Task: estimate the r2SCAN+rVV10 result for the etch step (*O)3SiF + HCl(g) → (*O)2SiClF + *OH (HCl breaking the Si-O back bond) on (101) face of low cristobalite (SiO2) bearing 4.9 F atoms per nm² (1.63 nm² surface cell) (remark: charges from the smooth valence density).
Answer: net Bader charge on the Si atom involved in the reaction at the transition state 3.22 e, net Bader charge on the O atom involved in the reaction at the transition state -1.55 e, net Bader charge on the Cl atom involved in the reaction at the transition state -0.67 e and net Bader charge on the H atom involved in the reaction at the transition state 0.63 e